Computed values

According to SevenNet-l3i5 (machine-learned potential), GaCr4 (space group I4/m, No. 87) has a lowest zone-center optical phonon frequency (negative if imaginary) of 99.55 cm-1. According to MS-PBEl, Zr replacing Ti (14-fold site) in Rh2MnTi3 (space group P4/mmm, No. 123) (1 in every 12 substituted) has a D(E) averaged from about 0.4 eV below to about 0.4 eV above EF of 0.702 states/eV per atom.